Within GAM, a (010)-oriented RbAu2PSe4 surface (I222) (8.0 Å slab) is found to have a calculated band gap of 1.97 eV.
Ga substituting for B in MgRh3B (Pm-3m) (25% Ga) was studied in DFT-PBEsol, where its density of states within about 0.4 eV of the Fermi level equals 0.781 states/eV per atom.
Ba4Zn2BiSb3 (Cm) was studied in vdW-DF-cx (remark: doubtful: it includes the strain energy of another functional's geometry), where its formation energy equals -0.87 eV/atom.
Within r²SCAN+D3(BJ)-ATM, a (100)-oriented CaCuSn surface (P4/nmm) (11.1 Å slab) is found to have a work function of 3.58 eV.
Neutral antisite aluminum on the ruthenium sublattice (Al_Ru) (site 2 of 3) in Ti2Ru3Ir3Al4 (Imm2) (24-site supercell) was studied in DFT (r2SCAN), where its mean outward shift of the defect site's first shell of neighbours equals 0.062 Å and its largest shift of a host atom equals 0.095 Å.
a (100)-oriented ordered Hg0.5Zn0.5Se surface (Pna2_1) (14.3 Å slab) was studied in PBEsol+D3(BJ), where its calculated band gap equals 0.66 eV.
a (110)-oriented ScSbSe surface (P4/nmm) (8.0 Å slab) was studied in DFT (r2SCAN), where its work function equals 3.93 eV.
TaW3S5Se3 (Pm) was studied in DFT (LDA), where its density of states within about 0.4 eV of the Fermi level equals 0.237 states/eV per atom.